Crystal, Symmetry, System, Theory, V/N [Å³/atom]
TaTiMo₂P₄, Pmm2, -, LDA, 14.4
Cd₃Mg₄S₆Se, R3m, -, PBEsol, 24.0
Cu2HgSiSTeSe2, Cm, -, r²SCAN, 22.9
BaSrZrNbO₆, F-43m, -, MACE-MPA-0 (machine-learned potential), 14.5
PtCoNi₂Si₂, P4mm, -, PET-OMat-S (machine-learned potential), 12.2
SrRu₂GeAs, I4mm, "(001) biaxial strain, ε = +1%", HSE06, 19.2
Pb2MgSSe2, Imm2, +1.5% uniaxial strain along [100], TM, 25.2
Ca₂Zn₂SiGa, P-6m2, -, HSE06, 22.0
SrNiRuGe₂, I-4m2, -, MACE-MPA-0 (machine-learned potential), 19.0
LiIBr₂, P6₃/mmc, -, LDA, 28.6
MgCu₂SbS₄, I-42m, -, r²SCAN, 21.3
HfNbAg, P4/nmm, -, optB88-vdW, 19.0
KAgZn₃S₃O, Cm, -, PBEsol, 19.3
BaOsO3, Pm-3m, -, CHGNet 0.3.0 (machine-learned potential), 13.4
WMn₂Ga, Fm-3m, -, r²SCAN, 14.2
LiAg3I4, I-42m, -, r2SCAN+rVV10, 33.8